{"compound": "a regular As-As bond with added 2 H near the interface of Al2O3 on As-terminated In0.5Ga0.5As(001)", "system": "1.2 Å into the In0.5Ga0.5As from interface 2, the lower As-terminated (001) face of In0.5Ga0.5As against Al2O3", "method": "r2SCAN", "remark": "one site in one model; includes a wider rearrangement of the stack; not checked against measurements", "E_bind(2 H) referenced to free atoms, positive for binding, q = +1 for both initial and final states [eV]": 4.90}
{"compound": "N-vacancy–2H complex near the interface of a Si3N4 overlayer on Si(001)", "system": "0.3 Å into the amorphous Si3N4 from interface 1", "method": "r2SCAN", "remark": "one site in one model; a nearby site is lower; a lower state of another sort isn't counted; not checked against measurements", "E_bind(2 H) referenced to free atoms, positive for binding, q = +1 for both initial and final states [eV]": 8.40}
{"compound": "O vacancy plus 2 extra H atoms near the interface between (001)-oriented bixbyite In2O3 and an amorphous Al2O3 overlayer", "system": "0.1 Å into the amorphous Al2O3 from interface 1", "method": "HSE06", "remark": "one site in one model; includes a wider rearrangement of the stack; the passivant doesn't stay bonded at the defect; the defect moves or rebonds away from this site; an unsure charge correction; not checked against measurements", "binding energy (positive if bound) relative to 2 free H atoms (Fermi level at the CBM of bixbyite In2O3) [eV]": 5.95}
{"compound": "O vacancy with added 2 H near the interface of Hf0.5Zr0.5O2/SiO2 on Si(001)", "system": "0.1 Å into the amorphous Hf0.5Zr0.5O2 from interface 2, the first interface of SiO2 with Hf0.5Zr0.5O2", "method": "HISS", "remark": "one site in one model; the defect moves or rebonds away from this site; includes a wider rearrangement of the stack; a lower state of another sort isn't counted; a lower structure may be missing; not checked against measurements", "E_bind(2 H) referenced to free atoms, positive for binding, q = +2 for both initial and final states [eV]": 4.59, "dissociation energy into 2 free H atoms, Fermi level at the VBM of Si [eV]": 4.59, "dissociation energy into 2 free H atoms, Fermi level at midgap of Si [eV]": 5.20}
{"compound": "V_O–2H complex near the a-Al2O3/β-Ga2O3(-201) interface", "system": "0.7 Å into the amorphous Al2O3 from interface 2", "method": "r2SCAN", "remark": "one site in one model; a lower structure may be missing; the passivant doesn't stay bonded at the defect; its depth differs with its charge; not checked against measurements", "binding energy (positive if bound) relative to 2 free H atoms (Fermi level at the VBM of β-Ga2O3) [eV]": 8.95, "binding energy (positive if bound) relative to 2 free H atoms (Fermi level at mid-gap of β-Ga2O3) [eV]": 5.93}
{"compound": "complex of one oxygen vacancy and 2 hydrogen atoms near the interface of orthorhombic-phase Hf0.5Zr0.5O2(100) on amorphous SiO2", "system": "0.7 Å into the orthorhombic Hf0.5Zr0.5O2 from interface 1", "method": "HISS", "remark": "one site in one model; a lower state of another sort isn't counted; not checked against measurements", "E_bind(2 H) referenced to free atoms, positive for binding, q = +2 for both initial and final states [eV]": 5.29}